r2SCAN run on hexagonal Ti4CuAl5 (space group P-6m2, no. 187) finished: density ρ = 4.086 g cm⁻³, mean nearest-neighbor separation = 2.763 angstrom, a-axis lattice constant = 2.851 angstrom, c = 22.52 angstrom, average distance from the Ti site to its 12 nearest neighbors = 2.847 angstrom